Task: estimate the PBEsol+SOC result for NbHf2Se2Te4 [P3m1] (on the lattice of NbMo2Se2Te4).
Answer: average DOS within approximately ±0.2 eV of the Fermi level 0.783 states/eV per atom